Simulation summary

Ni2TiSn (space group Fm-3m), r2SCAN structure / PBEsol + Boltzmann transport with a constant relaxation time (remark: the same calculation in r2SCAN missed its lab check on Hall coefficients for a constant mean free path; the lattice has imaginary phonons at 295 K in one or more functionals) / ordinary weak-field Hall coefficient at 295 K (negative if electron-like) 1.75 ×10⁻¹⁰ m³/C
Li-Pt-Ga compound LiPtGa₂ (space group Fm3̄m) / r2SCAN + Boltzmann transport with electron-phonon scattering (remark: this method missed its lab check on Hall coefficients for a constant mean free path) / ordinary weak-field Hall coefficient at 295 K (negative if electron-like) 1.22 ×10⁻¹⁰ m³/C / phonon-limited Hall mobility at 295 K 11 cm²/(V s)
Ca-Zn-Sn compound Ca₂Zn₃Sn₆ (space group Cmcm), after r2SCAN structural relaxation, unit cell with c < a < b / r2SCAN + Boltzmann transport with a constant mean free path (remark: this method missed its lab check; the mean Hall coefficient's sign depends on the scattering that is assumed; the bands' parts of the mean Hall coefficient nearly cancel, so unequal scattering could change even its sign) / ordinary weak-field Hall coefficient at 295 K (negative if electron-like) (field along a) 5.92 ×10⁻¹⁰ m³/C / ordinary weak-field Hall coefficient at 295 K (negative if electron-like) (field along b) -9.83 ×10⁻¹⁰ m³/C / ordinary weak-field Hall coefficient at 295 K (negative if electron-like) (field along c) 0.561 ×10⁻¹⁰ m³/C / ordinary weak-field Hall coefficient at 295 K (negative if electron-like) (averaged over directions) -1.12 ×10⁻¹⁰ m³/C
Cu₅Sn₂Te₇ (copper tin telluride) (space group C2), relaxed using the r2SCAN functional, b the shortest axis and a the longest / r2SCAN + Boltzmann transport with a constant mean free path (remark: this method missed its lab check; without dispersion, so weakly bound layers or chains may lie too far apart) / ordinary weak-field Hall coefficient at 295 K (negative if electron-like) (averaged over directions) 16.1 ×10⁻¹⁰ m³/C
Ti2CS (space group P63/mmc), r2SCAN structure / LAK + Boltzmann transport with a constant mean free path (remark: the same calculation in r2SCAN missed its lab check) / ordinary weak-field Hall coefficient at 295 K (negative if electron-like) (field along a) -20.9 ×10⁻¹⁰ m³/C / ordinary weak-field Hall coefficient at 295 K (negative if electron-like) (field along c) -7.48 ×10⁻¹⁰ m³/C / ordinary weak-field Hall coefficient at 295 K (negative if electron-like) (averaged over directions) -16.4 ×10⁻¹⁰ m³/C
KNb₄O₆ (potassium niobium oxide) (space group P4/mmm), cell and coordinates from the r²SCAN meta-GGA / r2SCAN + SOC + Boltzmann transport with a constant relaxation time (remark: the same calculation in r2SCAN missed its lab check on Hall coefficients for a constant mean free path) / ordinary weak-field Hall coefficient at 295 K (negative if electron-like) (field along a) 1.40 ×10⁻¹⁰ m³/C / ordinary weak-field Hall coefficient at 295 K (negative if electron-like) (field along c) 3.11 ×10⁻¹⁰ m³/C / ordinary weak-field Hall coefficient at 295 K (negative if electron-like) (averaged over directions) 1.97 ×10⁻¹⁰ m³/C
Ca-Cu-In compound CaCuIn₂ (space group Cmcm), relaxed using the r2SCAN functional, a the shortest axis and b the longest / LAK + Boltzmann transport with a constant relaxation time (remark: the same calculation in r2SCAN missed its lab check on Hall coefficients for a constant mean free path) / ordinary weak-field Hall coefficient at 295 K (negative if electron-like) (field along a) -1.95 ×10⁻¹⁰ m³/C / ordinary weak-field Hall coefficient at 295 K (negative if electron-like) (field along b) 5.30 ×10⁻¹⁰ m³/C / ordinary weak-field Hall coefficient at 295 K (negative if electron-like) (field along c) 4.27 ×10⁻¹⁰ m³/C / ordinary weak-field Hall coefficient at 295 K (negative if electron-like) (averaged over directions) 2.54 ×10⁻¹⁰ m³/C
Rh₂Ge (rhodium germanide) (space group Pnma), structure optimized with r2SCAN, axes chosen so that c > a > b / PBEsol + Boltzmann transport with a constant relaxation time (remark: the same calculation in r2SCAN missed its lab check on Hall coefficients for a constant mean free path) / ordinary weak-field Hall coefficient at 295 K (negative if electron-like) (field along a) 2.51 ×10⁻¹⁰ m³/C / ordinary weak-field Hall coefficient at 295 K (negative if electron-like) (field along b) -0.756 ×10⁻¹⁰ m³/C / ordinary weak-field Hall coefficient at 295 K (negative if electron-like) (field along c) -4.12 ×10⁻¹⁰ m³/C / ordinary weak-field Hall coefficient at 295 K (negative if electron-like) (averaged over directions) -0.789 ×10⁻¹⁰ m³/C